Computed values

Q: What does DFT (r2SCAN) give for Ga2InN6Sc3 (Cm)?
A: The static dielectric constant ε0 is 50.7.

Task: estimate the PET-MAD-S 1.6 (machine-learned potential) result for NbWTa2S6Se2 (Pm) (remark: doubtful: it includes the strain energy of another functional's geometry).
Answer: enthalpy of mixing ΔH_mix from the Pm end members WTaS3Se and NbTaS3Se 6.424 meV per atom

Task: estimate the PBEsol+D3(BJ) result for half-Heusler lithium zinc phosphide.
Answer: harmonic mean of the directional hole effective masses 0.222 m₀

Q: What does DFT (r2SCAN) give for SrPbHfTiO6 (Pmmm)?
A: The theoretical bandgap is 2.66 eV.

Task: estimate the DFT (PBEsol) result for Cd2Zn2Sn3GeO12 (R3).
Answer: crystal density 6.867 g/cc, mean nearest-neighbour (NN) spacing 2.016 Å, a-axis lattice constant 5.333 Å, cell length c 28.75 Å, average nearest-neighbor distance around Sn (CN = 6) 2.083 Å and average nearest-neighbor distance around Ge (CN = 6) 1.950 Å

Q: What does DFT (LDA) give for ordered Cd0.2Zn0.8S (R3m)?
A: The CBM effective mass is 0.16 m₀.

Q: What does DFT (r2SCAN) give for GePt2SiTi2 (R3m)?
A: The CBM effective mass is 0.57 m₀.

Task: estimate the HSE06@PBE result for a neutral O interstitial in GaAl2P2As (Imm2) (30-atom cell).
Answer: theoretical max. energy gap near EF 2.228 eV and theoretical energy of the lowest unoccupied state relative to the highest occupied state 2.228 eV

Q: What does optB88-vdW give for S3SnTeTi (P3m1) (remark: doubtful)?
A: The density of states within about 0.4 eV of the Fermi energy is 0.216 states/eV per atom.

Q: What does r2SCAN+D3(BJ) give for an ultrathin sheet of ordered W0.5Mo0.5Se2 (Pmma) (2 layers) (remark: doubtful)?
A: The CBM effective mass is 0.68 m₀.

Task: estimate the SCAN result for a neutral gallium monovacancy (site 2 of 2) in AlGa2N4Sc (R3m) (under +0.8% of biaxial strain in the (0001) plane, 32-atom cell).
Answer: largest single-site spin moment (m_max) 0.381 μB

Q: What does DFT (PBE) give for the Al4CuPt(100) surface (I422) (6.1 Å film)?
A: The mean nearest-neighbour (NN) spacing is 2.509 Å, the separation of the film's two opposite outermost atomic planes is 4.870 Å and the minimum distance between any two atoms is 2.491 Å.

Task: estimate the DFT (r2SCAN) result for a substitutional arsenic impurity at the sulfur site in KS2Y (R-3m) (25% As) (remark: doubtful).
Answer: net magnetic moment of the simulation cell (spin only) 0.306 μB and largest single-site spin moment (m_max) 0.131 μB

Q: What does DFT (r2SCAN) give for the rock-salt tin telluride(001) surface (15.7 Å film)?
A: The surface energy is 0.21 J/m².

Q: What does HSEsol give for a sheet of BiP2V3C6 (remark: doubtful)?
A: The ionization potential (IP) is 6.38 eV.

Q: What does DFT (r2SCAN) give for AlAsGa4P4 (Cm)?
A: The average nearest-neighbor distance around Ga (CN = 4) is 2.379 Å.

Task: estimate the SevenNet-0 (machine-learned potential) result for NaAg3Ta2Sb2O12 (R3).
Answer: heat of formation -1.65 eV atom⁻¹

Q: What does r2SCAN+D3(BJ) give for an ultrathin sheet of GaTe (gallium telluride) (R3m) (2 layers)?
A: The cleavage energy Ecl is 0.26 J/m².

Q: What does DFT (PBE) give for the CsCl-type cesium auride(110) surface (6.2 Å film)?
A: The ionization potential (IP) is 3.79 eV.
Measurements on CsAu (Pm-3m) find an ionisation energy of 4 eV (photoemission threshold).

Q: What does DFT (PBEsol) give for a substitutional bismuth impurity at the platinum site in a sheet of PtSe2 (platinum diselenide) (8.33% Bi)?
A: The density of states within about 0.4 eV of the Fermi energy is 0.094 states/eV per atom.

Task: estimate the vdW-DF-cx result for W2CrMoO12 (Imm2) (remark: doubtful: the cell and its end members may not have kept one structure).
Answer: enthalpy of mixing ΔH_mix from the Imma end members WMoO6 and WCrO6 5.437 meV per atom

Q: What does DFT (PBEsol) give for ordered Hf0.5Zr0.5Al3 (I4mm)?
A: The volume per atom is 16.9 A^3/atom.

Q: What does DFT (PBEsol) give for a slab cut parallel to the (311) plane of Pd (palladium) (about 10 Å thick, with Co for the outermost Pd)?
A: The magnetic moment per atom is 0.74 μB/atom.

Q: What does AM05 give for Si (silicon)?
A: The bulk modulus B0 is 93 GPa.
As measured, it has a bulk modulus of 98.8 GPa (isothermal).

Q: What does DFT (PBE) give for neutral selenium on the gallium site (site 3 of 3) in a sheet of AlGa5Se6 (36-atom cell)?
A: The net magnetic moment of the simulation cell (spin only) is 1 μB and the largest single-site spin moment (m_max) is 0.224 μB.

Task: estimate the DFT (PBE) result for ordered TiGe0.25Si1.75 (C2).
Answer: density of states within about 0.4 eV of the Fermi energy 0.362 states/eV per atom

Task: estimate the vdW-DF result for C substituting for N (site 3 of 3) in Ga5AlN6 (P31m) (5.56% C) (remark: doubtful: the moment doesn't fit the electron count, so bands are partly filled on this k-mesh).
Answer: net magnetic moment of the simulation cell (spin only) 0.836 μB and largest single-site spin moment (m_max) 0.252 μB

Task: estimate the DFT (r2SCAN) result for P substituting for Si (site 2 of 2) in Ge5Si (P3m1) (1 in 6).
Answer: energy of substitution 0.56 eV

Task: estimate the DFT (LDA) result for As substituting for Se in NbMoS3Se (P3m1) (1 in 4) (remark: doubtful: it includes the strain energy of another functional's geometry).
Answer: energy of substitution 1.51 eV

Q: What does DFT (PBE) give for the IrO4Ti(010) surface (Cmmm) (6.5 Å film)?
A: The work function φ is 6.06 eV.

Q: What does DFT (PBE) give for the (100) surface of VCrPt4 (C2/m) (4.2 Å film) (remark: not the ground state)?
A: The surface energy is 2.05 J/m².

Task: estimate the PET-MAD-S 1.6 (machine-learned potential) result for the CNNbTi(110) surface (P4/mmm) (8.7 Å film).
Answer: surface energy 1.35 J/m²